Computed values

formula & case & theory & remark & result \\
\hline
amorphous HfO2 film surface with an areal OH density of 6.7/nm² & dimethylbis(methylcyclopentadienyl)hafnium adsorbed on a full inhibitor layer of acetylacetone (enol) (bound by Hacac + OH* → C5H7O2* + H2O; 3.3 per nm²), 1.19 nm² surface unit cell & optB88-vdW//r2SCAN+rVV10 & not checked against measurements; one patch of a glass that a learned potential made & molecular adsorption energy (negative if bound) -0.96 eV \\
Si(100)-(2×1):NH2,H (one pair per dimer, NH2 confined to one side of the dimer row) & reaction N-H* + Hf(MeCp)2Me(OMe) → N-Hf(MeCp)2Me* + MeOH (Hf(MeCp)2Me(OMe) = methoxo(methyl)bis(methylcyclopentadienyl)hafnium), 1.18 nm² surface unit cell & HSE06-D3(BJ)//r2SCAN+rVV10 & not checked against measurements & reaction energy (from the separated reactants to the adsorbed products) -0.29 eV; reaction energy (from the separated reactants to the separated products) 0.14 eV; reaction energy (from the separated reactants to the separated products, with the surface annealed) -0.08 eV; desorption energy of the gaseous product 0.43 eV \\
bare (110) face of molybdenum & reaction Ta(NtBu)(NMe2)3 → C10H26N4Ta* + H* (by C-H scission; Ta(NtBu)(NMe2)3 = (tert-butylimido)tris(dimethylamido)tantalum) at a full inhibitor layer of (dimethylamino)trimethylsilane (bound by SiMe3(NMe2) → SiC5H14N* + ½ H2; 2.0 per nm²), lateral cell area 1.54 nm², under 10 Pa of gas & transition-state theory on rev-vdW-DF2//r2SCAN+rVV10 & not checked against measurements; with estimated vibrations & Arrhenius activation energy of the reaction from the adsorbed state (250 °C) 1.14 eV; log10 of the rate constant of the reaction from the adsorbed state in s⁻¹ (250 °C) -1.2; log10 of the reaction probability per collision (250 °C) -17.1 \\
bare (111) face of copper & reaction HfCp2Me2 → HfC11H13* + CH3* (HfCp2Me2 = bis(cyclopentadienyl)dimethylhafnium) at a full inhibitor layer of aniline (bound by aniline → C6H6N* + ½ H2; 5.4 per nm²), lateral cell area 1.48 nm², under 10 Pa of gas & transition-state theory on r2SCAN+rVV10 & not checked against measurements; a surface atom is drawn up, over an unknown barrier; from a constrained structure, not a true saddle; the final products' energy is unknown; the top may be a constrained point on the way into the layer; with estimated vibrations & log10 of the net rate per site in s⁻¹, ignoring competing reactions (150 °C) -53.4; log10 of the net rate per site in s⁻¹, ignoring competing reactions (250 °C) -43.6; log10 of the net rate per site in s⁻¹, ignoring competing reactions (350 °C) -36.9 \\
bare Ru(0001) & reaction Ru(acac)3 → Ru(acac)2* + acac* (Ru(acac)3 = tris(acetylacetonato)ruthenium) at a full inhibitor layer of bis(dimethylamino)dimethylsilane (bound by SiMe2(NMe2)2 → SiC6H17N2* + ½ H2; 1.9 per nm²), less one molecule per cell,, 1.57 nm² cell, gas at 10 Pa & transition-state theory on optB88-vdW//r2SCAN+rVV10 & not checked against measurements; from a constrained structure, not a true saddle; the top may be a constrained point on the way into the layer; with estimated vibrations & log10 of the rate constant of the reaction from the adsorbed state in s⁻¹ (250 °C) -6.6 \\
a-MoO3 with 4.1 OH/nm² (Mo native oxide model) & reaction Ru(tmm)(CO)3 → Ru(tmm)(CO)2* + CO (Ru(tmm)(CO)3 = tricarbonyl(trimethylenemethane)ruthenium) at a full inhibitor layer of pyridine (bound by pyridine → C5H4N* + H*; 2.0 per nm²), lateral cell area 1.46 nm², under 10 Pa of gas & transition-state theory on r2SCAN+rVV10 & not checked against measurements; a structure isn't fully relaxed; its electronic state is in doubt; one patch of a glass that a learned potential made; with estimated vibrations & log10 of the net rate per site in s⁻¹, ignoring competing reactions (150 °C) -11.3; log10 of the net rate per site in s⁻¹, ignoring competing reactions (250 °C) -9.0; log10 of the net rate per site in s⁻¹, ignoring competing reactions (350 °C) -7.5 \\
OCH3-covered SiO2(101) in the α-cristobalite phase with an areal density of 4.9 OCH3/nm² & reaction OMe* + MoOCl4 → MoOCl4(OMe)* (bound by one of its O in the place of that OMe), 1.63 nm² surface unit cell & HSE06-D3(BJ)//r2SCAN+rVV10 & not checked against measurements & reaction energy (from the separated reactants to the adsorbed products) -0.42 eV \\
bare NiAl(110) & reaction MoO2Cl2 → MoOCl2* + O* at a full inhibitor layer of butanethiol (bound by BuSH → C4H9S* + ½ H2; 6.5 per nm²), less one molecule per cell,, 0.92 nm² cell & r2SCAN+rVV10 & not checked against measurements; from a constrained structure, not a true saddle; the inhibitors move aside, over an unknown barrier; the reference layer relaxed to a lower form; the top may be a constrained point on the way into the layer & transition-state energy (relative to the separated reactants) -0.04 eV; shift of the transition-state energy by the inhibitor (inhibited less uninhibited surface, each at its best site) 2.04 eV \\
bare (110) face of tungsten & reaction C5H14NSi* + H2 → SiMe3(NMe2) + H* at a full inhibitor layer of (dimethylamino)trimethylsilane (bound by SiMe3(NMe2) → SiC5H14N* + ½ H2; 2.0 per nm²), lateral cell area 1.48 nm², under 10 Pa of gas & transition-state theory on optB88-vdW//r2SCAN+rVV10 & r2SCAN+rVV10 missed its lab check on layers' densities and losses; the loss may only thin the layer; the saddle may be that of another motion & log10 of the net rate per site in s⁻¹, ignoring competing reactions (150 °C) -4.0; log10 of the net rate per site in s⁻¹, ignoring competing reactions (250 °C) -0.6; log10 of the net rate per site in s⁻¹, ignoring competing reactions (350 °C) 1.1; log10 of the net rate per site in s⁻¹, ignoring competing reactions (450 °C) 1.6 \\
model Mo native-oxide surface (amorphous MoO3, 4.1 OH sites/nm²) with respect to amorphous SiO2 (4.1 OH sites/nm²) & initial uptake of dicarbonyl(methylcyclopentadienyl)(nitrosyl)molybdenum with no inhibitor, precursor gas at 10 Pa & transition-state theory on rev-vdW-DF2//r2SCAN+rVV10 (no better than guessing on published processes) & this method missed its lab check on sticking probabilities; first steps on ideal surfaces, not a film's selectivity; one patch of a glass that a learned potential made; the slab has a lower form; this approach missed its lab check on selectivity; uptake on oxidised Mo is rough & log10 of the uptake rate on oxidised Mo over that on SiO2 (150 °C) 9.1; log10 of the uptake rate on oxidised Mo over that on SiO2 (250 °C) 7.9; log10 of the uptake rate on oxidised Mo over that on SiO2 (350 °C) 6.9 \\
amorphous Al2O3 with 7.2 OH per nm² & reaction O-H* + ZnEt2 → O-ZnEt* + C2H6 (ZnEt2 = diethylzinc) at a full inhibitor layer of (dimethylamino)trimethylsilane (bound by SiMe3(NMe2) + H* → SiC3H9* + C2H7N; 2.7 per nm²), less one molecule per cell,, 1.11 nm² cell & rev-vdW-DF2//r2SCAN+rVV10 & not checked against measurements; one patch of a glass that a learned potential made; the slab has a lower form & transition-state energy (relative to the separated reactants) -0.55 eV; activation barrier (from the adsorbed state) 0.42 eV; shift of the transition-state energy by the inhibitor (inhibited less uninhibited surface, each at its best site) -0.13 eV; reaction energy (from the separated reactants to the adsorbed products) -2.33 eV; reaction energy (from the separated reactants to the separated products) -1.95 eV \\
OH-terminated wurtzite ZnO(0001) with a bridging hydroxyl density of 5.6 nm⁻² & reaction MoF6 → MoF5* + F*, lateral cell area 1.08 nm², under 10 Pa of gas & transition-state theory on optB88-vdW//r2SCAN+rVV10 & r2SCAN+rVV10 missed its lab check on sticking probabilities; includes a rearrangement of the surface; other bonds change too; the polar slab has an unscreened field; the product can fall back, so it assumes a further step that takes 1 s & log10 of the net rate per site in s⁻¹, ignoring competing reactions (150 °C) 3.5; log10 of the net rate per site in s⁻¹, ignoring competing reactions (250 °C) 3.0; log10 of the net rate per site in s⁻¹, ignoring competing reactions (350 °C) 2.7; log10 of the net rate per site in s⁻¹, ignoring competing reactions (450 °C) 2.4 \\